Within r²SCAN, NiPdZn10 (Imm2) is found to have a longest Zn–neighbour distance in the first coordination sphere of 2.796 Å.

ordered Hg0.4Cd0.6Se0.8Te0.2 (Imm2) (+1% equibiaxial strain in (100)) was studied in r²SCAN, where its mean atomic volume equals 30.7 Å³ per atom.

Within r²SCAN, Co4LiIn3 (P4/mmm) is found to have a calculated density of 8.508 g/cm3, an average nearest-neighbor distance of 2.570 Å, a lattice constant a of 3.125 Å, a c-axis length of 11.74 Å and an average Li-site bond length (8 nearest neighbors) of 2.487 Å.

Lu2NbVO8 (I-4m2) was studied in r2SCAN0, where its calculated E_gap equals 6.08 eV.